Calculated properties

G0W0@r2SCAN (with r2SCAN's spin-orbit coupling added) run on BiNH₂S (Immm) finished: calculated smallest direct gap from G0W0 with spin-orbit coupling = 1.19 eV, calculated difference between the direct and fundamental band gaps (G0W0+SOC) = 0.00 eV
G0W0@r2SCAN (with r2SCAN's spin-orbit coupling added) run on Pb3O2(OH)Cl (Pmc21) finished: calculated smallest direct gap from G0W0 with spin-orbit coupling = 3.42 eV, calculated difference between the direct and fundamental band gaps (G0W0+SOC) = 0.00 eV
G0W0@r2SCAN (with r2SCAN's spin-orbit coupling added) run on double perovskite YBa₂SbO₆ finished: calculated smallest direct gap from G0W0 with spin-orbit coupling = 6.33 eV, calculated difference between the direct and fundamental band gaps (G0W0+SOC) = 0.00 eV
G0W0@r2SCAN (with r2SCAN's spin-orbit coupling added) run on Sr2SnS4 (Ama2) finished: calculated smallest direct gap from G0W0 with spin-orbit coupling = 4.17 eV, calculated difference between the direct and fundamental band gaps (G0W0+SOC) = 0.00 eV